Calculated properties

[r2SCAN+rVV10] monoclinic C3H3N3O2 (P2_1/c, monoclinic): average vibrational frequency of the carbon atoms = 890 cm^-1, average vibrational frequency of the hydrogen atoms = 1669 cm^-1, average vibrational frequency of the oxygen atoms = 462 cm^-1, average vibrational frequency of the nitrogen atoms = 809 cm^-1